Simulation summary

Q: What does DFT (r2SCAN) give for the Ti_i^{0} defect in orthorhombic Ti4N3 in Cmmm, No. 65 (supercell size: 28 atoms)?
A: The maximum host-atom displacement Δr_max is 0.513 Å.

Q: What does DFT-PBEsol give for the Ge_i^{0} defect in orthorhombic GeSi3 in Cmcm, No. 63 (32-atom simulation cell, +2.4% equibiaxial strain parallel to (010))?
A: The maximum host-atom displacement Δr_max is 1.475 Å.

Q: What does DFT (r2SCAN) give for the O_i^{0} defect in monoclinic SrAg9Zn3 in C2/m, No. 12 (supercell size: 26 atoms)?
A: The maximum host-atom displacement Δr_max is 0.260 Å.

Q: What does r2SCAN+rVV10 give for the V_Se^{0} defect (site 4 of 6) in monoclinic PdZrMoSe6 in Cm, No. 8 (supercell size: 27 atoms)?
A: The maximum host-atom displacement Δr_max is 0.374 Å.

Q: What does r2SCAN+D3(BJ) give for the F_i^{0} defect in monoclinic HfTiSnS6 in Cm, No. 8 (supercell size: 27 atoms)?
A: The maximum host-atom displacement Δr_max is 1.630 Å.

Q: What does DFT (r2SCAN) give for the C_i^{0} defect in rhombohedral Y8SbTe4Se3 in R-3m, No. 166 (supercell size: 32 atoms)?
A: The maximum host-atom displacement Δr_max is 0.385 Å.

Q: What does DFT (r2SCAN) give for the V_Sc^{0} defect in trigonal Sc3Cu4Sn2 in P31m, No. 157 (supercell size: 27 atoms)?
A: The maximum host-atom displacement Δr_max is 0.372 Å.

Q: What does DFT (r2SCAN) give for the V_N^{0} defect (site 4 of 4) in rhombohedral Sn3Ge2SiN8 in R3m, No. 160 (supercell size: 56 atoms)?
A: The maximum host-atom displacement Δr_max is 0.056 Å.

Task: estimate the DFT (r2SCAN) result for the H_i^{0} defect in rhombohedral Cu4Al3 in R-3, No. 148 (supercell size: 28 atoms).
Answer: maximum host-atom displacement Δr_max 0.127 Å

Task: estimate the DFT-PBEsol result for a neutral Co interstitial in Co7Ge4 in P-6m2 (33-atom cell) (remark: doubtful).
Answer: maximum host-atom displacement Δr_max 0.731 Å

Task: estimate the DFT (r2SCAN) result for a neutral O interstitial in Y2ScAu2 in P4/mbm (30-atom cell).
Answer: maximum host-atom displacement Δr_max 0.250 Å

Q: What does DFT (r2SCAN) give for a neutral O interstitial in Hf2IrAl8 in P4/mmm (33-atom cell)?
A: The maximum host-atom displacement Δr_max is 0.205 Å.